When interstitial N in Cu8Ge3 [C2/m] is calculated with r2SCAN meta-GGA, the binding energy of a single interstitial N atom is -1.91 eV, the ΔV on adding one N atom is 10.6 Å^3 and the ΔM_tot of the cell on adding one N atom is 0.00 μB.

When CrTa2 [P4_2/mnm] is calculated with r²SCAN+rVV10, the G is 88 GPa and the Young's modulus is 228 GPa.

When the SnAu2Se3 (11-1) surface [Cc] is calculated with r²SCAN+rVV10 (remark: perhaps lowered by a distortion), the specific surface energy is 0.41 J/m2.

We ran r2SCAN meta-GGA on scheelite WSrO4 [I4_1/a] and found that its ε_STH − ε_VBM is 1.78 eV and its hole self-trapping energy is 0.54 eV.

When UPtSi [C2/m] is calculated with r2SCAN meta-GGA, the volume per atom is 19.2 Å^3/atom.

When BeCu2SiSe4 [I-42m] is calculated with r2SCAN meta-GGA, the formation energy is -0.48 eV atom⁻¹.

We ran HSE06 hybrid DFT on zinc-blende CdTe and found that its calculated E_gap is 1.52 eV. In experiments on CdTe (F-43m), the band gap is 1.56 eV (bulk).

We ran the study of a defect in HSE06 (with r²SCAN+rVV10's lattice and size correction) on the Ta_Sn defect in Sn2O3 [R-3] and found that its donor level below the CBM (HSE06) is 0.73 eV, its HSE06 defect acceptor level above the VBM is 2.52 eV and its min(E_T − E_V, E_C − E_T) for the deepest defect level in HSE06 is 0.73 eV.

When Mo12Sc7PtO48 [P1] is calculated with HSE06 hybrid DFT, the calculated E_g^dir is 2.42 eV.

When the perovskite-type Rh3LuB (100) surface is calculated with r2SCAN meta-GGA, the specific surface energy is 2.25 J/m2.

When the Co_Ge defect in GeSiS4 [I-4] is calculated with r²SCAN, against HSE06's band edges, the position of the defect's donor level below E_CBM is 2.92 eV, the acceptor charge transition level referenced to the VBM is 1.35 eV and the trap depth of the deepest defect level, relative to the nearest band edge is 1.35 eV.

We ran r²SCAN+rVV10 on the (0001) surface of KPt2S3 [R-3m] and found that its ionization potential (IP) is 3.43 eV.

When RbC2O2 [C2/m] is calculated with r2SCAN meta-GGA, the formation energy is -1.11 eV atom⁻¹.

We ran r²SCAN+U on the W2Fe2MnNi3Li4O16 (010) surface [Cm] (remark: with the H2O split) and found that its H2O adsorption energy at a metal or metalloid cation site is -1.73 eV and its adsorption energy difference (H2O minus NH3) at a metal or metalloid cation site is -0.49 eV.

We ran r2SCAN meta-GGA on the ScP3O9 (10-2) surface [P-1] and found that its ionization potential (IP) is 8.74 eV.

We ran r2SCAN meta-GGA on Rh6CaSi3As [P-6m2] and found that its mass density is 8.39 g cm⁻³, its energy above the lowest-energy combination of other phases is 57 meV/atom, its cohesive energy is 5.55 eV atom⁻¹ and its D(E_F) is 0.33 per eV per atom.

When Bi7PtSb24Se48 [P1] is calculated with r²SCAN+rVV10, the formation energy is -0.29 eV atom⁻¹.

When AgRb3Si4 [Pmmn] is calculated with r2SCAN meta-GGA, the volume per atom is 32.2 Å^3/atom.

We ran r2SCAN meta-GGA on the v_Se^{0} defect in Ga2CuAsSe2 [I-4m2] (Se-rich growth conditions) and found that its ΔE_f is 2.99 eV.

We ran r2SCAN meta-GGA on Re2TaTi [Fm-3m] and found that its total magnetic moment per atom is 0.00 μB per atom.

When the (001) surface of YW7S16 [R3m] is calculated with r²SCAN+rVV10, the specific surface energy is 0.19 J/m2.

When Rb4SnO4 [P-1] (start: r²SCAN) is calculated with G0W0@r²SCAN, the smallest direct energy gap from single-shot GW with r²SCAN orbitals and eigenvalues is 4.78 eV and the difference between the direct and fundamental band gaps (G0W0 from r2SCAN) is 0.08 eV.

We ran r2SCAN meta-GGA on the body-centered cubic W (110) surface and found that its r²SCAN adsorption energy of H2O is -0.66 eV, its r²SCAN adsorption energy of NH3 is -1.07 eV and its E_ads(H2O) − E_ads(NH3) (r2SCAN) is 0.401 eV.

We ran RPBE on Cd2Li7 [P-3m1] (remark: −1.48 eV and −1.90 eV on other faces) and found that its O adsorption energy minus CO adsorption energy (RPBE) is -1.70 eV.